Calculated properties

LDA run on BaMg2AsBi [#8] finished: theoretical electronic band gap = 0.34 eV
r2SCAN run on Sc3HfAl8 [#8], neutral Hf-on-Sc antisite defect (Hf_Sc) (next to 12 Al and 4 Sc), 36 atoms/cell finished: average nearest-neighbor outward relaxation at the defect site = -0.015 Å, displacement d_max of the most displaced host atom = 0.019 Å
WC run on MnN4H8Cl2 [#12] finished: maximum local spin moment = 4.530 μ_B
PBEsol run on ZrAuGa [#62], substitutional Si on the Ga site (Si_Ga), 1 of 8 replaced finished: substitution energy E_sub = -0.29 eV